According to PBEsol, rhombohedral AlBN₂ (R3m) (at 5 GPa) (remark: without LO-TO splitting) has a highest optical phonon frequency at Γ of 1169 cm-1.
According to SCAN+rVV10, rhombohedral barium cyanamide (R3̄m) (+0.5% biaxial strain in the (0001) plane) has an average volume per atom of 20 Å3/atom.
At the MACE-MPA-0 (machine-learned potential) level, orthorhombic Al₄MnTi₃Y₂C₂ (Fmmm) (remark: not the ground state; without LO-TO splitting) shows a highest optical phonon frequency at Γ of 639 cm-1.
At the PBEsol level, rhombohedral Fe₃Ag₃O₄ (iron silver oxide) (R3̄m) (on the lattice of Ag3Au3O4) shows a DOS near E_F (about ±0.2 eV) of 0.743 states/eV per atom, a spin polarisation near the Fermi level of -97.80 % and a maximum spin magnetic moment on a single atom of 3.038 Bohr magnetons.
At the LDA level, monoclinic Cs₂Te₅ (cesium telluride) (C2/m) shows a formation enthalpy of -0.6 eV per atom.
At the PET-OMat-S (machine-learned potential) level, orthorhombic AlHf₂SiGe (Imm2) shows a VRH shear modulus G of 65.36 GPa, a VRH Young's modulus of 167.5 GPa, an isotropic Poisson ratio (VRH) of 0.281, a polycrystalline longitudinal elastic wave velocity v_l of 4.821 km s⁻¹, a transverse elastic wave velocity in the polycrystal of 2.659 km s⁻¹ and an elastic Debye temperature θ_D of 340.4 K.
According to r2SCAN, Sr4SbAs (Cmcm) has a highest zone-center phonon frequency of the computed cell of 163.7 cm-1 and a mixing energy relative to Sr₂Sb and Sr₂As in the I4/mmm structure of 14.70 meV per atom.
According to HSE06, CoCuAl2 (P4/mmm) (remark: doubtful: it includes the strain energy of another functional's geometry) has a formation enthalpy of -0.3 eV per atom.